DFT results

transition-state theory on RPBE with r2SCAN+rVV10's prefactor predicts that a single Mo adatom on Ta(110) with Al in a quarter of its top layer (remark: not checked against measurements; the added element's arrangement is assumed) has a Γ_hop per path in the easiest direction at 25 °C of 2.8e-09 s⁻¹, a Γ_hop per path in the easiest direction at 100 °C of 5.6e-05 s⁻¹, a Γ_hop per path in the easiest direction at 250 °C of 4.4 s⁻¹ and a Γ_hop per path in the easiest direction at 400 °C of 2300 s⁻¹.
LAK on r2SCAN geometries gives an O atom (bonded to 1 In, 2 Ga and 1 Zn; to 1 In and 2 Ga without the defect; 2.99 Å from the defect) at an O vacancy holding one H (charge -1; as H on metal; the missing O was bonded to 2 In and 1 Zn; nearest metals In at 2.0 Å, Zn at 2.3 Å, In at 2.5 Å, Ga at 2.8 Å and Ga at 3.4 Å) in amorphous InGaZnO_x (In/Ga/Zn molar ratio 3/2/1) (remark: such values missed their lab check; a learned potential made the glass; it may ionize in a larger cell; metals trap two of the electrons, and in HSE06 such forms are almost never as stable as charge +1) a NQCC C_Q for ¹⁷O of 2.21 MHz.
r2SCAN+rVV10 predicts that the band of the rock of SiH2 bonded to I and O (mixed with the skeletal bend at SiH2 bonded to I and O; twist of SiH2 bonded to I and O; one mode per cell) at the reacting site after the step O-H* + SiH2I2 → O-SiH2I* + HI on a-SiO2 (4.1 OH/nm²) (slab model with a cell area of 1.5 nm²) (remark: not checked against measurements; one small patch, and a learned potential made the glass; the product may have lower forms) has an IIR per cell (E ⊥ surface) of 3.7 km/mol.
r2SCAN meta-GGA gives a defect of charge +2 consisting of holes self-trapped as a peroxide in an amorphous oxide of indium, gallium and zinc in the atomic ratio 4:1:1 (charge +2, as a peroxide ion, with O bonded to In at 2.23 Å, In at 2.35 Å, In at 2.40 Å, and O bonded to Zn at 2.01 Å, In at 2.41 Å) (remark: a learned potential made the glass) an O–O bond length of 1.494 Å, a highest harmonic vibrational frequency of the defect atoms (host fixed) of 826 1/cm and an average Bader effective charge of the O in question of -0.71 e.
scalar-relativistic PBE0 gives an isolated pair of neutral O and Ti atoms (lowest electronic state found, head-on collision, by centre-of-mass energy) (remark: not checked against measurements) a r_min at 1 eV of 1.193 Å, a r_min at 3 eV of 1.158 Å, a r_min at 10 eV of 1.067 Å, a r_min at 30 eV of 0.921 Å, a r_min at 100 eV of 0.731 Å and a r_min at 300 eV of 0.556 Å.
RPBE//rev-vdW-DF2 gives the reaction iPr-dad* → 2 CH3CH(CH3)NCH* on Ni/Si-terminated NiSi(111) (iPr-dad: 1,4-diisopropyl-1,4-diazabutadiene) (remark: the barrier may be too low, as DFT didn't follow the whole path) an ETS relative to the gas-phase reactant of -0.76 eV.
r2SCAN+rVV10 gives the reaction Si-Si + HF → Si-F + H-Si of one molecule with one Si-Si bond in amorphous SiOₓ with x = 1.5 (modelled as Si44O66) (at one 2.33 Å bond picked as typical, with the attacked Si bonded to 1 O and 3 Si, and the leaving Si to 3 O and 1 Si at angles of 105°, 110° and 115° to the bond, at the transition state) (remark: the glass is a bond-switching model; other bonds change too) a net atomic charge on the attacked Si (Bader) of 1.05 e, an AIM charge on the departing silicon atom of 2.90 e, a Bader charge on the F atom of the molecule of -0.73 e and a Bader charge of the transferred hydrogen of -0.43 e.
r2SCAN with a full core hole predicts that an O atom (neighbours Zn at 1.90 Å (which has 5 O), In at 2.04 Å (5 O), In at 2.09 Å (6 O)) in amorphous InGaZnO_x (In/Ga/Zn molar ratio 1/1/2) (quench 1, defect-free, rearranged to lower energy, 1 eV broadening, energies calibrated to expt. ZnO peak) (remark: not checked against measurements; a learned potential made the glass) has an O K-edge absorption cross section at the 1st of 4 peaks of 0.79 Mb, a cross section at the 2nd of 4 maxima in the O K-edge NEXAFS of 0.64 Mb, an O K-edge absorption cross section at the 3rd of 4 peaks of 0.46 Mb and an O K-edge XAS intensity at the top of peak 4 of 4 (as a cross section) of 0.45 Mb.
CCSD(T)//PBE0-D3(BJ) gives the gas-phase reaction HMe-amd → CH3NCCH2 + CH3NH2 (HMe-amd: N,N'-dimethylacetamidine) (remark: not checked against measurements) a ΔH_rxn at 298 K of 148.4 kJ mol⁻¹.
detailed balance with unit sticking on rev-vdW-DF2 gives the cyclic adsorbate cyclo[C(CH2CH3)CH2CH2CH2CH2CH] on a Mo(111) slab (remark: this method missed its lab check on binding energies) a log10(k_des/s⁻¹) at 200 °C of 2.5, a log10(k_des/s⁻¹) at 300 °C of 5.3 and a log10(k_des/s⁻¹) at 400 °C of 7.3.
transition-state theory on HSE06-D3(BJ)//r2SCAN+rVV10 predicts that the reaction Si3H8 → SiH(SiH3)2* + H* (opening one of the surface's Si-Si bonds) on dimerized Si(100)-(2×1) surface saturated with one H atom per dimer atom (at a gas pressure of 10 Pa, in a 1.18 nm² simulation cell) (remark: r2SCAN+rVV10 missed its lab check on sticking probabilities; with estimated vibrations) has a log10 of the net rate per site in s⁻¹ at 150 °C, for this reaction in the absence of competing ones of -19.6, a log10 of the net rate per site in s⁻¹ at 250 °C, for this reaction in the absence of competing ones of -15.8, a log10 of the net rate per site in s⁻¹ at 350 °C, for this reaction in the absence of competing ones of -13.2 and a log10 of the net rate per site in s⁻¹ at 450 °C, for this reaction in the absence of competing ones of -11.2.
LC-ωPBE gives a Si dangling bond (backed by one Ge, one O and one Si) near the interface of HfO2/SiO2 on Si0.5Ge0.5(001) strained to Si (0.7 Å into the Si0.5Ge0.5 from interface 1, the upper (001) face of Si0.5Ge0.5 against SiO2, total charge 0, reaction: Si• + H2 → Si-H + H) (remark: one path at one site in one model; the released atom ends up bonded, not free; the same calculation in HSE06 missed its lab check) an initial-state energy on the reaction path, measured from the bare neutral dangling bond and isolated H2 of 0.14 eV, a saddle-point energy relative to the neutral dangling bond and H2 at infinite separation of 1.33 eV, an energy of the final state with respect to the neutral dangling bond plus free H2 of 0.31 eV and a reaction energy ΔEr with non-interacting reactants and non-interacting products of 0.87 eV.
rev-vdW-DF2 predicts that BHOC(CH3)(CHC(CH3)(O))(ads) → BOC(CH3)(CHC(CH3)(O))(ads) + H(ads) on Ir(111) (remark: not checked against measurements) has a ΔE of reaction with adsorbates at infinite separation of -0.67 eV.
transition-state theory on rev-vdW-DF2//r2SCAN+rVV10 gives (cyclopentadienyl)tris(dimethylamido)hafnium adsorbed on a full inhibitor layer of benzenethiol (bound by PhSH + OH* → C6H5S* + H2O; 4.2 per nm²), less one molecule per cell, on amorphous HfO2 surface with an OH density of 6.7 nm⁻² (1.19 nm² periodic slab model) (remark: not checked against measurements; one patch of a glass that a learned potential made; with estimated vibrations) a molecular desorption activation energy from the local Arrhenius slope at 250 °C of 0.65 eV, a log10[k_des,mol (s⁻¹)] at 150 °C of 11.3 and a log10[k_des,mol (s⁻¹)] at 250 °C of 12.8.
PBEsol + Boltzmann transport with a constant mean free path gives Li2Pt in P6/mmm (structure optimized with r2SCAN) (remark: not checked against measurements; the lattice has imaginary phonons at 295 K in one or more functionals) a Δρ⊥/ρ0 (orbital, averaged over three axes, Bλ = 100 T·nm) of 0.36 %, a Δρ⊥/ρ0 (orbital, averaged over three axes, Bλ = 1000 T·nm) of 19 %, an orbital contribution to the longitudinal magnetoresistance at Bλ = 100 T nm, averaged over x, y and z of 0.15 % and an orbital contribution to the longitudinal magnetoresistance at Bλ = 1000 T nm, averaged over x, y and z of 7.7 %.
optB88-vdW//rev-vdW-DF2 gives adsorbed MoO(NH)Cl on β-phase Mo2N(001) with a mixed Mo–N termination (remark: the same calculation in rev-vdW-DF2 missed its lab check) a formation energy relative to Mo(s), HCl(g), NH3(g), H2O(g) and H2(g) of -3.19 eV.
r2SCAN+rVV10 gives (1,5-cyclooctadiene)dimethylplatinum adsorbed on hydroxylated α-Al2O3(0001), with 15.3 bridging OH per nm² (coverage 0.73 per nm², intact) a net atoms-in-molecules (Bader) charge on the adsorbate of 0.01 e and a ΔE_vac on adsorption of -0.32 eV.
HSE06 hybrid DFT predicts that the H-vacancy pair (H(i)–V(Si)) in zincblende Si0.5Ge0.5 (chemically ordered alloy, most stable configuration at every charge state) (remark: not checked against measurements) has a relaxation volume of the defect with charge 0 of -6.6 Å^3, a biaxial strain coefficient of the defect formation energy ((001) plane, tensile positive), lowest value over all orientations, charge state 0 of 0 meV/%, an upper bound over defect orientations of the formation energy change per unit tensile biaxial strain in the (001) plane, defect charge 0 of 135 meV/%, a rate of change of the formation energy with uniaxial-stress tensile strain along [110], q = 0, lowest value over orientations of -19 meV/% and a strain derivative of the defect formation energy for uniaxial stress along [110] (tensile strain positive), charge state 0, maximum over defect orientations of 145 meV/%.
PBE0-D3(BJ) on r2SCAN+rVV10 geometries predicts that one H2 molecule in amorphous sp²-BN (energetically preferred site in one glass model, centered 2.99 Å from the nearest atom of the unperturbed network, closest approach H–N at 2.99 Å) (remark: not checked against measurements; the glass is a bond-switching model; for the intact gas, which may also react with the glass) has a ΔE_sol (free gas → dissolved state, negative if exothermic) of -0.18 eV.
a collision-limit estimate on PBE0-D3(BJ) gives the gas-phase reaction Ti(tBu)(NMe2)3 → Ti(NMe2)3 + tBu (remark: not checked against measurements) a log10 k∞ (s⁻¹), upper bound, 200 °C of -2.3, a log10 k∞ (s⁻¹), upper bound, 300 °C of 1.6 and a log10 k∞ (s⁻¹), upper bound, 400 °C of 4.4.
LDA on r2SCAN geometries gives slip by 1/6[11-2] on (111) in AlSb in F-43m (glide set, n = 10×10²⁰ cm⁻³) (remark: not checked against measurements) an unstable SFE with out-of-plane relaxation only of 1096 mJ/m² and a GSFE at full slip (normal relaxation only) of 16.4 mJ/m².
PBE0-D3(BJ)/SMD//B3LYP-D4 with no outer waters gives the aqueous equilibrium [Cu(H2O)4]⁺ + C3H10N2 ⇌ [Cu(C3H10N2)(H2O)]⁺ + 3 H2O (ligand, in any protonation state: 1,3-diaminopropane) (remark: the same calculation in ωB97M-V/SMD missed its lab check; the method's mean absolute error on like measurements is 8.8 log units) a log K for binding at 25 °C of 13.5.
HSE06 hybrid DFT predicts that H interstitial in amorphous In-Zn-O (In:Zn = 5:1) (174-atom supercell, sample 2, EF at the CBM, referenced to ½H2) (remark: a learned potential made the glass; the activation energy is too high, to judge by measurements) has a ΔEf(min) + ΔEm(long-range) for charge state +1 of -0.46 eV.
r2SCAN ΔSCF on r2SCAN+rVV10 geometries gives a C atom (bonded to O and 2 C, and to Ru of the surface) of intact adsorbed acetone on bare Ru(0001) (coverage 0.99 per nm²) a BE(C 1s) relative to the Fermi edge with single-line experimental calibration of 285.19 eV.
scalar-relativistic r2SCAN predicts that an isolated pair of neutral Ca and Ge atoms (lowest electronic state found, classical scattering by the repulsive part of the potential, Ca striking Ge at rest, by laboratory energy) (remark: not checked against measurements) has a nuclear stopping cross-section Sn(E) at E = 155 eV of 269 eV Å², a nuclear stopping cross-section Sn(E) at E = 466 eV of 472 eV Å², a nuclear stopping cross-section Sn(E) at E = 1552 eV of 776 eV Å² and a nuclear stopping cross-section Sn(E) at E = 4655 eV of 1160 eV Å².
r2SCAN+rVV10 gives rock salt-type GaN:Sb (4.17% of cations) (relaxed lattice parameters and positions (zero stress), one Ga46Sb2N48 SQS, no configurational averaging) (remark: an electronic state is unsure) an average Bader charge of Ga of 1.73 e, an average Bader charge of Sb of 1.98 e and an average Bader charge of N of -1.74 e.
PBEsol on r2SCAN+rVV10 geometries gives rutile-type TiO2 (film orientation (001), coherent with IrO2 substrate, space group P42/mnm, ideal rutile basis with a ≤ b) (remark: this method missed its lab check) an ion-clamped dielectric constant in the a direction of 7.64, a bb component of the electronic dielectric tensor of 7.64 and an ε∞ along c of 8.68.
ωB97M-V//ωB97X-D3(BJ) gives the gas-phase dissociative electron attachment e⁻ + BH(NMe2)2 → B(NMe2)2 + H⁻ (remark: not checked against measurements) a reaction threshold energy from thermochemistry at 0 K of 3.80 eV.
PBE0-D3(BJ)//ωB97X-D3(BJ) predicts that the gas-phase dissociative ionization e⁻ + GeCl3(Me-amd) → GeCl2(Me-amd) + Cl⁺ + 2 e⁻ (Me-amd: N,N'-dimethylacetamidinato) (remark: not checked against measurements) has a reaction threshold energy from thermochemistry at 0 K of 16.67 eV.
dielectric-dependent range-separated hybrid r2SCAN gives Fe_W–H_ad complex in free-standing monolayer 2H-WS2 (remark: such values missed their lab check) an E(+/0) - E_VBM of 0.76 eV, an E_CBM - E(+/0) of 2.17 eV, a charge-state transition energy E(+1/0) on the absolute vacuum scale of -5.67 eV, an E(0/-) - E_VBM of 1.77 eV, an E_CBM - E(0/-) of 1.16 eV and a charge-state transition energy E(0/-1) on the absolute vacuum scale of -4.66 eV.
HSE06 on r2SCAN+rVV10 geometries predicts that HfO2:Te (Pca2₁, Te on 3.12% of cation sites) (zero external stress, single Hf31TeO64 SQS cell, concerted ferroelectric switching by O migration across the cation layers via Pbcm) (remark: not checked against measurements) has an energy barrier for polarization reversal of 202.1 meV per formula unit.
transition-state theory on r2SCAN+rVV10 gives the reaction [C6H12S]H* + RuO4 → [C6H12S]ORuO2(OH)* at a full inhibitor layer of hexanethiol (bound by HexSH → C6H13S* + ½ H2; 6.1 per nm²) on bare Cu(111) (1.48 nm² cell, gas at 10 Pa) (remark: not checked against measurements; from a constrained structure, not a true saddle; other bonds change too; the top may be a constrained point on the way into the layer; with estimated vibrations) a log10 of the net rate per site in s⁻¹ at 150 °C, for this reaction in the absence of competing ones of -9.1, a log10 of the net rate per site in s⁻¹ at 250 °C, for this reaction in the absence of competing ones of -7.2 and a log10 of the net rate per site in s⁻¹ at 350 °C, for this reaction in the absence of competing ones of -5.9.